DFT results

r2SCAN run on Gd3N2S (space group P-3m1), 155Gd Mössbauer spectrum finished: mean isomer shift against a source in SmPd3 = 0.49 mm/s
r2SCAN run on MnRh6Al5 (space group Cmmm) (remark: metallic, and in good metals electrons carry most of the heat) finished: bulk over shear modulus = 1.80, longitudinal sound speed = 6.58 km/s, transverse sound speed = 3.72 km/s, mean sound speed = 4.14 km/s, Debye temperature = 519 K, minimum lattice thermal conductivity = 1.4 W/(m K)
r2SCAN run on Rh (space group P6₃/mmc) finished: elastic constant (C11) = 499 GPa, elastic constant (C12) = 181 GPa, elastic constant (C13) = 167 GPa, elastic constant (C33) = 516 GPa, elastic constant (C44) = 116 GPa
r2SCAN+rVV10 run on Ag₂TcCl₄F₂ (space group C2/m) finished: electron mass (at 14° from [101]) = 4.1 m_e, electron mass (along b) = 10 m_e